First-principles data

## Ga2 Sb1 Se4 [I4/m]
r2SCAN results
volume: 27 Å3/atom

## Ag1 In1 Mg1 Pd1 [F-43m]
HSE06 results
remark: without LO-TO splitting
highest-frequency Γ mode without LO–TO splitting: 223 cm^-1